r2SCAN on HSE06 geometries predicts that N on O's site next to Y on Hf's site in monoclinic HfO2 (space group P21/c) (charge -1, spin 1/2, on the O site with 4 Hf at a mean 2.20 Å, about C1 symmetry, nucleus: N with 3 Hf at 2.15 to 2.22 Å and 1 Y at 2.45 Å, part of the defect and with the most spin) (remark: this charge is never the stable one) has a ¹⁴N nuclear quadrupole coupling constant of 5.90 MHz and a N↑ − N↓ in the atom's Voronoi cell of 0.792 electrons.

ωB97X-D3(BJ) predicts that the gas-phase abstraction Cu(hfac)(vtms) + CH3 → Cu(Si(CH2)(CH3)2(CHCH2))(hfac) + CH4 (hfac: hexafluoroacetylacetonate, vtms: vinyltrimethylsilane, SiC5H12) has an entropy change of the reaction at 298 K and 1 bar of -2.6 J/(mol K) and a vibrational zero-point term in Δ$_r$H of 7.0 kJ/mol.